crystal	symmetry	case	method	remark	result
Sn$_{3}$ZrBa$_{4}$O$_{12}$	Im$\bar{3}$m	-	rigid-ion Morse (force field)	without LO-TO splitting	maximum zone-center phonon frequency (no LO-TO splitting) 817 cm^-1
Nb$_{3}$CrS$_{6}$	P6$_{3}$22	no spin	PBE	-	calculated band gap 0.0 eV
VB$_{3}$Si	P2$_{1}$/c	-	PBE	-	volume per atom 9 A^3/atom
Ti2Nb3WN6	P3m1	-	rev-vdW-DF2	-	DOS near E$_{F}$ (about ±0.4 eV) 0.451 states/eV per atom
L12 PtNi$_{3}$	-	-	AM05	-	volume per atom 12 A^3/atom
ZnCaCd$_{2}$Mg$_{2}$S$_{6}$	Cm	-	PBEsol	without LO-TO splitting	maximum zone-center phonon frequency (no LO-TO splitting) 364 cm^-1
WVS₃Se	P3m1, #156	-	LDA	-	DOS near E$_{F}$ (about ±0.2 eV) 0.535 states/eV per atom; maximum spin magnetic moment on a single atom 0.000 μB; spin polarisation in the vicinity of the Fermi level -16.82 %
AlBN2	R3m	+0.5% uniaxial strain along [0001]	HSE06@PBE	-	calculated minimum direct band gap 5.345 eV
AuCu2In	F-43m	on the lattice of AuCu2Ti	PBE	-	DOS near E$_{F}$ (about ±0.2 eV) 0.255 states/eV per atom; ⟨v$_{F}$⟩ 13.07 10⁵ m/s
TiZrHf$_{2}$O$_{8}$	Pmm2	-	rSCAN	doubtful: it includes the strain energy of another functional's geometry	enthalpy of formation -3.7 eV per atom
Al$_{2}$RuCo	P4/mmm	-1.5% uniaxial strain along [001]	PBEsol	-	a-axis length 2.927 Å; lattice parameter c 5.706 Å; density 7.268 g/cc; average nearest-neighbor distance 2.502 Å; shortest Ru nearest-neighbour distance 2.538 Å; longest Ru bond length in the first coordination shell 2.538 Å
Sb₂SSeTe	R3m, #160	-	PET-OMAD-S+D3(BJ) (machine-learned potential)	-	bulk modulus 40 GPa
V2MnCoP2	R3m	-	PBE+U	doubtful	effective mass of electrons 0.57 m_e
HfZrSe2Te2	P2/m	+2.4% uniaxial strain along [001], other dimensions held	LDA	-	calculated band gap 0.0 eV
SnCd$_{7}$S$_{4}$Se$_{4}$	Cmmm	-	MACE-MPA-0 (machine-learned potential)	-	volume per atom 23 A^3/atom
Ti$_{2}$N$_{2}$O	Cmc2$_{1}$	-	LDA+U	-	effective mass of electrons 0.90 m_e